Computed values

r²SCAN+rVV10 predicts that a surface Si atom (bonded to 4 O, and to N of the adsorbate; 1.5 Å below the adsorbate-free surface's top heavy atom) beside intact adsorbed (3-aminopropyl)triethoxysilane on dried amorphous SiO2, with strained, exposed Si and 1.4 free OH per nm² (coverage 0.69 per nm²) (remark: one small patch, and a learned potential made the glass; the surface is metastable, as it has a lower form) has a shortest bond length Si-O of 1.70 Å, a longest bond length Si-O of 1.75 Å and a bond length Si-N (to the adsorbate) of 1.89 Å.